Task: estimate the DFT-HSE06 result for Zn₂Hg₂SSe₃ (P3m1, No. 156) (+0.8% isotropic strain within the (0001) plane).
Answer: average volume per atom 25.7 Å³/atom

Task: estimate the DFT-PBEsol result for Sc₃AsSeS (Imm2, No. 44) (-1.5% isotropic strain within the (001) plane).
Answer: average volume per atom 18.5 Å³/atom